| Compound | Space group | System | Theory | Remark | Result |
|---|---|---|---|---|---|
| Cu3VSe4 | P-43m, cubic | (311) surface | r²SCAN | may be polar | surface energy 0.61 J m-2 |
| Ta2CCl | R-3m, rhombohedral | - | r²SCAN | - | formation enthalpy -0.89 eV per atom |
| RhCu9Al8 | R-3m, rhombohedral | - | r²SCAN | - | bulk modulus K 134 GPa |
| La3Sc5O12 | Ia-3d, cubic | (211) surface | r²SCAN | - | surface energy 1.43 J m-2 |
| Y3Ni3Ir | R-3, rhombohedral | (10-11) surface, spin-restricted | r²SCAN | perhaps lowered by a distortion | surface energy 1.31 J m-2 |
| WCo2Be | Fm-3m, cubic | (331) surface | r²SCAN | - | WF 4.89 eV |
| Na3O(OH) | Pnma, orthorhombic | - | r²SCAN | - | atomic volume 12.7 Å3/atom |
| AlGeSe | R-3m | neutral Se vacancy, Se-rich | r2SCAN+rVV10 | - | defect formation enthalpy ΔHf 4.13 eV |
| YNi3 | P3m1 | neutral Ni vacancy, Ni-rich | r²SCAN | - | defect formation enthalpy ΔHf 0.34 eV |
| CuTa2O6 | Immm, orthorhombic | - | r2SCAN+U | - | ρ_calc 8.13 g/cm^3; energy relative to the most stable decomposition products 18 meV per atom |
| GaSiCN | P3m1, trigonal | - | r²SCAN | - | atomic volume 10.8 Å3/atom |
| K2Y2S3 | R-3m, rhombohedral | - | rev-vdW-DF2 | - | net magnetic moment μ 0.00 Bohr magnetons per atom |
| CaThB4C4 | P4/mnc, tetragonal | (001) surface | r²SCAN | on (001), next to Ca and Th | r2SCAN dissociative adsorption energy of CH4 (adjacent fragments) -2.07 eV |
| SrCu2O4 | I41/a | - | HSE06 | - | calculated band gap Eg 2.31 eV |
| ScCoP | Pnma | - | r²SCAN | - | shear modulus of elasticity 102 GPa; E 252 GPa |
| CuHf2N3 | R-3m, rhombohedral | - | r²SCAN | - | formation enthalpy -1.43 eV per atom |